Relaxed structures from a DFT study of these cases:
- Mo(CO)6 adsorbed on a full inhibitor layer of 3-hexyne (bound by hexyne → C6H9* + ½ H2; 3.3 per nm²) on bare Mo(110)
- the reaction Mo(CO)6 → Mo(CO)5* + CO* at a full inhibitor layer of 3-hexyne (bound by hexyne → C6H9* + ½ H2; 3.3 per nm²) on bare Mo(110)
- Mo(CO)6 adsorbed on a full inhibitor layer of 3-hexyne (bound by hexyne → C6H9* + ½ H2; 3.3 per nm²), less one molecule per cell, on bare Mo(110)
- the reaction Mo(CO)6 → Mo(CO)5* + CO* at a full inhibitor layer of 3-hexyne (bound by hexyne → C6H9* + ½ H2; 3.3 per nm²), less one molecule per cell, on bare Mo(110)

They can include metastable forms and reference structures, such as a clean host or a free molecule. Learned potentials proposed many of the starting structures, and made any amorphous part.

A slab (C30H36Mo89O6), relaxed in r2SCAN+rVV10 with the first 44 atoms held:
161
Lattice="12.9631 0 0 -6.1003 11.8623 0 0 0 27.5" pbc="T T F"
Mo 6.482 0 6
Mo 9.15 0.539 6
Mo 11.819 1.078 6
Mo 1.525 1.618 6
Mo 4.194 2.157 6
Mo 6.863 2.696 6
Mo 9.532 3.235 6
Mo -0.762 3.774 6
Mo 1.906 4.314 6
Mo 4.575 4.853 6
Mo 7.244 5.392 6
Mo -3.05 5.931 6
Mo -0.381 6.47 6
Mo 2.288 7.01 6
Mo 4.957 7.549 6
Mo 7.625 8.088 6
Mo -2.669 8.627 6
Mo 0 9.166 6
Mo 2.669 9.706 6
Mo 5.338 10.245 6
Mo -4.957 10.784 6
Mo -2.288 11.323 6
Mo 0 0 8.223
Mo 2.669 0.539 8.223
Mo 5.338 1.078 8.223
Mo 8.007 1.618 8.223
Mo 10.676 2.157 8.223
Mo 0.381 2.696 8.223
Mo 3.05 3.235 8.223
Mo 5.719 3.774 8.223
Mo 8.388 4.314 8.223
Mo -1.906 4.853 8.223
Mo 0.763 5.392 8.223
Mo 3.431 5.931 8.223
Mo 6.1 6.47 8.223
Mo 8.769 7.01 8.223
Mo -1.525 7.549 8.223
Mo 1.144 8.088 8.223
Mo 3.813 8.627 8.223
Mo 6.482 9.166 8.223
Mo -3.813 9.706 8.223
Mo -1.144 10.245 8.223
Mo 1.525 10.784 8.223
Mo 4.194 11.323 8.223
Mo 9.158 0.535 10.428
Mo 11.82 1.068 10.399
Mo 6.87 2.705 10.404
Mo 1.895 4.33 10.42
Mo 7.638 8.06 10.439
Mo -2.681 8.663 10.433
Mo 0.02 9.189 10.442
Mo -2.289 11.338 10.444
Mo 1.521 1.627 10.464
Mo 4.199 2.152 10.461
Mo 9.525 3.232 10.476
Mo -0.759 3.771 10.475
Mo 4.563 4.849 10.475
Mo 7.237 5.403 10.478
Mo 9.91 5.931 10.501
Mo -0.386 6.467 10.468
Mo 2.268 7.007 10.464
Mo 4.952 7.542 10.485
Mo 2.668 9.699 10.472
Mo 5.353 10.244 10.478
Mo -4.951 10.775 10.47
Mo 0.374 11.85 10.459
Mo 5.297 1.081 12.549
Mo -1.501 7.734 12.51
Mo -3.789 9.761 12.542
Mo 2.674 0.547 12.642
Mo 7.98 1.51 12.613
Mo 10.691 2.142 12.606
Mo 0.347 2.736 12.595
Mo 5.718 3.763 12.609
Mo 6.51 9.111 12.614
Mo 1.532 10.731 12.61
Mo 4.241 11.267 12.623
Mo 0.059 0.039 12.684
Mo 3.01 3.183 12.657
Mo 8.371 4.205 12.667
Mo 0.631 5.504 12.702
Mo 3.453 5.912 12.652
Mo 6.128 6.415 12.664
Mo 8.828 6.974 12.686
Mo 1.247 8.128 12.682
Mo 3.831 8.62 12.676
Mo -1.117 10.252 12.715
Mo -2.008 4.793 12.818
C -0.95 6.322 14.047
C 9.016 2.575 14.121
C -2.376 6.531 14.098
C 5.849 10.763 14.127
C 4.068 4.264 14.153
C 5.039 5.296 14.213
C 4.928 9.691 14.217
C 10.021 3.548 14.339
C 0.363 6.694 14.589
H 0.486 7.831 14.589
C 8.289 1.543 14.837
C 3.481 3.16 14.886
H 8.662 7.139 14.895
C 6.815 11.487 14.913
O -0.914 10.497 15.092
H 6.47 2.628 15.22
H 8.916 0.756 15.254
H 4.221 2.445 15.251
H 1.449 3.755 15.287
C -3.282 6.829 15.265
H 6.104 6.835 15.25
H -4.833 9.814 15.252
H 12.552 0.535 15.38
H 3.888 8.266 15.444
C 5.524 5.93 15.504
H -2.704 8.865 15.648
C 4.491 9.174 15.578
C 7.099 1.875 15.698
H -0.705 2.525 15.661
C 2.273 3.24 15.784
C 10.474 3.722 15.789
H 9.469 5.916 15.822
H 2.765 10.442 15.841
C -5.14 10.741 15.752
H 6.487 0.984 15.86
H -1.923 4.646 15.907
H 7.247 4.682 15.864
C 0.851 6.229 15.948
H -4.237 11.338 15.93
H 1.932 2.231 16.032
H 1.942 6.151 15.976
H 4.648 6.295 16.054
H 5.382 8.872 16.143
H 10.827 1.613 16.166
H 0.437 5.252 16.194
C -2.784 7.923 16.192
C -0.871 10.665 16.234
C 11.346 2.569 16.264
H 9.585 3.791 16.431
C 6.369 5.045 16.404
C 3.686 10.187 16.376
H 4.254 11.106 16.536
H -1.796 7.665 16.582
H 7.387 2.264 16.686
H 2.484 3.768 16.724
H 0.543 6.923 16.735
H 7.41 10.469 16.733
H 5.8 4.183 16.752
H -3.468 8.061 17.031
H -1.33 2.7 17.31
H 6.708 5.607 17.279
H 3.415 9.781 17.353
C 4.695 1.095 18.028
O 4.401 2.196 17.968
Mo -0.824 11.002 18.271
C 1.128 11.653 18.264
O 8.29 0.199 18.364
C -2.78 10.43 18.525
C -0.211 9.085 18.675
O -3.851 10.128 18.779
O 0.122 8.034 18.974
C -0.806 11.347 20.287
O -0.795 11.539 21.414

A slab (C30H36Mo89O6), relaxed in r2SCAN+rVV10 with the first 44 atoms held:
161
Lattice="12.9631 0 0 -6.1003 11.8623 0 0 0 27.5" pbc="T T F"
Mo 6.482 0 6
Mo 9.15 0.539 6
Mo 11.819 1.078 6
Mo 1.525 1.618 6
Mo 4.194 2.157 6
Mo 6.863 2.696 6
Mo 9.532 3.235 6
Mo -0.762 3.774 6
Mo 1.906 4.314 6
Mo 4.575 4.853 6
Mo 7.244 5.392 6
Mo -3.05 5.931 6
Mo -0.381 6.47 6
Mo 2.288 7.01 6
Mo 4.957 7.549 6
Mo 7.625 8.088 6
Mo -2.669 8.627 6
Mo 0 9.166 6
Mo 2.669 9.706 6
Mo 5.338 10.245 6
Mo -4.957 10.784 6
Mo -2.288 11.323 6
Mo 0 0 8.223
Mo 2.669 0.539 8.223
Mo 5.338 1.078 8.223
Mo 8.007 1.618 8.223
Mo 10.676 2.157 8.223
Mo 0.381 2.696 8.223
Mo 3.05 3.235 8.223
Mo 5.719 3.774 8.223
Mo 8.388 4.314 8.223
Mo -1.906 4.853 8.223
Mo 0.763 5.392 8.223
Mo 3.431 5.931 8.223
Mo 6.1 6.47 8.223
Mo 8.769 7.01 8.223
Mo -1.525 7.549 8.223
Mo 1.144 8.088 8.223
Mo 3.813 8.627 8.223
Mo 6.482 9.166 8.223
Mo -3.813 9.706 8.223
Mo -1.144 10.245 8.223
Mo 1.525 10.784 8.223
Mo 4.194 11.323 8.223
Mo 6.484 -0.001 10.449
Mo 9.16 0.533 10.433
Mo 11.82 1.068 10.405
Mo 6.871 2.699 10.408
Mo 1.897 4.331 10.423
Mo 7.636 8.059 10.44
Mo -2.692 8.654 10.424
Mo 0.027 9.19 10.43
Mo -2.286 11.342 10.437
Mo 1.515 1.632 10.465
Mo 4.197 2.151 10.462
Mo 9.526 3.228 10.48
Mo -0.761 3.772 10.48
Mo 4.563 4.849 10.475
Mo 7.235 5.402 10.474
Mo 9.909 5.927 10.503
Mo -0.384 6.464 10.463
Mo 2.275 7.007 10.471
Mo 4.952 7.543 10.487
Mo 2.671 9.7 10.474
Mo 5.353 10.245 10.481
Mo -4.951 10.776 10.473
Mo -1.496 7.729 12.49
Mo -3.787 9.758 12.543
Mo 2.682 0.543 12.643
Mo 5.298 1.069 12.576
Mo 7.958 1.521 12.629
Mo 10.679 2.143 12.619
Mo 0.345 2.739 12.595
Mo 5.713 3.751 12.599
Mo 6.512 9.11 12.618
Mo -1.122 10.262 12.585
Mo 1.513 10.734 12.625
Mo 4.238 11.266 12.633
Mo 0.06 0.039 12.689
Mo 3.015 3.185 12.663
Mo 8.368 4.218 12.659
Mo 0.635 5.507 12.704
Mo 3.468 5.913 12.669
Mo 6.128 6.41 12.663
Mo 8.831 6.973 12.689
Mo 1.244 8.133 12.677
Mo 3.83 8.62 12.684
Mo -2.012 4.795 12.827
C -0.949 6.322 14.039
C 9.009 2.584 14.126
C -2.369 6.566 14.099
C 5.852 10.763 14.135
C 4.067 4.274 14.168
C 5.092 5.253 14.234
C 4.938 9.685 14.226
C 10 3.57 14.342
C 0.356 6.699 14.593
H 0.473 7.834 14.592
C 8.203 1.634 14.868
C 3.485 3.162 14.891
H 8.731 7.282 14.936
C 6.815 11.49 14.92
H 8.759 0.8 15.299
H 4.222 2.456 15.276
H 6.535 2.942 15.271
H 1.448 3.773 15.257
C -3.217 6.955 15.287
H -4.815 9.829 15.255
H 12.547 0.539 15.384
H 6.158 6.709 15.394
C 5.731 5.705 15.542
H 3.9 8.264 15.46
H -2.433 8.959 15.508
C 4.518 9.162 15.591
C 7.067 2.111 15.741
H -0.752 2.547 15.71
H 6.592 5.057 15.743
C 2.248 3.222 15.753
C 10.433 3.758 15.795
C -5.13 10.752 15.757
H 6.339 1.31 15.906
H 1.886 2.208 15.947
H -1.956 4.678 15.909
H 9.53 6.081 15.905
O -0.031 10.241 15.855
H 2.836 10.483 15.872
H -4.233 11.354 15.931
H 1.901 6.141 16.011
C 0.815 6.237 15.963
C -2.633 8.081 16.129
H 5.414 8.842 16.137
H 10.762 1.647 16.182
H 0.382 5.267 16.208
C 11.286 2.599 16.291
H 9.535 3.846 16.421
C 3.747 10.192 16.405
H 3.92 6.323 16.569
H -1.688 7.762 16.577
H 4.347 11.091 16.568
H 7.414 2.454 16.727
H 2.435 3.705 16.723
H 0.505 6.945 16.742
H 7.426 10.472 16.74
C 4.805 5.712 16.752
H -3.318 8.367 16.93
C -0.028 10.591 16.943
H 4.474 4.701 16.988
H 11.548 2.726 17.344
H 3.464 9.787 17.38
H 5.319 6.117 17.627
O 4.513 1.989 18.145
C 5.077 1.036 18.418
O 8.875 0.815 18.481
C 7.88 0.275 18.624
Mo -0.016 11.171 18.906
C -1.818 10.228 19.189
C 0.986 9.434 19.347
O -2.823 9.712 19.351
O 1.545 8.463 19.569
C 0.006 11.717 20.889
O 6.12 0.151 21.991

A slab (C30H36Mo89O6), relaxed in r2SCAN+rVV10 with the first 44 atoms held:
161
Lattice="12.9631 0 0 -6.1003 11.8623 0 0 0 27.5" pbc="T T F"
Mo 6.482 0 6
Mo 9.15 0.539 6
Mo 11.819 1.078 6
Mo 1.525 1.618 6
Mo 4.194 2.157 6
Mo 6.863 2.696 6
Mo 9.532 3.235 6
Mo -0.762 3.774 6
Mo 1.906 4.314 6
Mo 4.575 4.853 6
Mo 7.244 5.392 6
Mo -3.05 5.931 6
Mo -0.381 6.47 6
Mo 2.288 7.01 6
Mo 4.957 7.549 6
Mo 7.625 8.088 6
Mo -2.669 8.627 6
Mo 0 9.166 6
Mo 2.669 9.706 6
Mo 5.338 10.245 6
Mo -4.957 10.784 6
Mo -2.288 11.323 6
Mo 0 0 8.223
Mo 2.669 0.539 8.223
Mo 5.338 1.078 8.223
Mo 8.007 1.618 8.223
Mo 10.676 2.157 8.223
Mo 0.381 2.696 8.223
Mo 3.05 3.235 8.223
Mo 5.719 3.774 8.223
Mo 8.388 4.314 8.223
Mo -1.906 4.853 8.223
Mo 0.763 5.392 8.223
Mo 3.431 5.931 8.223
Mo 6.1 6.47 8.223
Mo 8.769 7.01 8.223
Mo -1.525 7.549 8.223
Mo 1.144 8.088 8.223
Mo 3.813 8.627 8.223
Mo 6.482 9.166 8.223
Mo -3.813 9.706 8.223
Mo -1.144 10.245 8.223
Mo 1.525 10.784 8.223
Mo 4.194 11.323 8.223
Mo 9.153 0.511 10.419
Mo 1.508 1.634 10.439
Mo 6.843 2.726 10.373
Mo 1.876 4.317 10.436
Mo 4.521 4.883 10.439
Mo -0.379 6.463 10.435
Mo 2.269 7.022 10.446
Mo 7.655 8.048 10.418
Mo -2.676 8.664 10.422
Mo 0.051 9.204 10.424
Mo 5.381 10.211 10.442
Mo 11.803 1.061 10.474
Mo 4.167 2.172 10.452
Mo 9.527 3.234 10.516
Mo -0.784 3.749 10.505
Mo 7.237 5.382 10.513
Mo 9.896 5.914 10.503
Mo 4.974 7.528 10.479
Mo 2.717 9.7 10.467
Mo -4.932 10.787 10.465
Mo -2.282 11.345 10.453
Mo 0.379 11.855 10.462
Mo 7.892 1.583 12.544
Mo -1.477 7.726 12.459
Mo -3.788 9.679 12.537
Mo 5.3 1.078 12.562
Mo 5.72 3.752 12.636
Mo 3.498 5.888 12.627
Mo 1.246 8.151 12.646
Mo 3.855 8.573 12.641
Mo 6.551 9.075 12.566
Mo -5.997 11.839 12.647
Mo 2.623 0.596 12.722
Mo 0.2 2.804 12.711
Mo 2.929 3.219 12.651
Mo 0.74 5.57 12.656
Mo 6.187 6.398 12.682
Mo 8.911 6.931 12.684
Mo 1.54 10.707 12.724
Mo 4.212 11.255 12.731
Mo 10.641 2.021 12.754
Mo -1.878 4.939 12.819
Mo -1.144 10.351 12.754
Mo 8.47 4.074 12.936
C 8.79 0.46 14.003
C -0.839 6.374 14.03
C 6.481 2.596 14.09
C 4.083 4.208 14.149
C 5.91 10.621 14.052
C -2.284 11.236 14.102
C 10.178 3.589 14.222
C 5.019 5.267 14.223
C -2.22 6.715 14.215
C 4.98 9.566 14.172
C -1.379 3.29 14.252
O 10.044 0.661 14.41
C 0.493 6.774 14.509
H 0.502 7.894 14.59
O 3.023 0.063 14.783
H 4.205 2.25 14.874
C 3.51 3.086 14.859
C 6.785 11.391 14.884
Mo 6.826 0.18 15.044
C 9.03 3.563 15.079
H 12.455 0.427 15.314
O 6.457 2.373 15.314
H 8.723 2.546 15.289
H -4.68 9.875 15.294
H 0.357 2.761 15.374
H 6.354 6.504 15.366
H 3.741 8.334 15.398
C 5.704 5.625 15.525
H 9.148 7.322 15.534
C 4.596 9.013 15.528
H -2.107 9.211 15.511
C 1.082 10.176 15.513
C -0.641 3.178 15.57
C -2.735 7.131 15.583
H 6.379 4.799 15.745
H 1.272 5.148 15.651
C 1.153 6.221 15.744
C -5.279 10.624 15.826
H -0.468 4.19 15.946
H 2.144 6.658 15.855
H 5.423 8.389 15.883
H 8.439 5.446 16.026
O 1.299 9.195 16.107
H 2.163 2.099 16.191
C 2.752 3.019 16.16
C -2.045 8.352 16.179
H 3.477 10.726 16.168
H 11.192 1.44 16.285
C 8.749 4.437 16.277
H -2.601 6.291 16.266
H 2.103 3.861 16.375
H -0.99 8.157 16.375
H -4.593 11.275 16.363
C -0.771 11.766 16.387
C 7.987 0.585 16.602
H 4.078 6.641 16.573
C 4.24 10.066 16.564
H 7.084 10.079 16.566
C 11.637 2.357 16.665
C 4.806 5.85 16.735
H 0.581 6.438 16.655
H 5.1 10.681 16.828
H 7.949 3.973 16.857
H 9.618 4.513 16.939
H 3.474 2.944 16.983
H 4.265 4.938 16.979
H 10.836 2.922 17.138
H -2.518 8.62 17.127
O -1.517 11.562 17.233
H -0.6 2.097 17.439
O 8.638 0.835 17.515
H 3.851 9.599 17.47
H 5.413 6.126 17.6
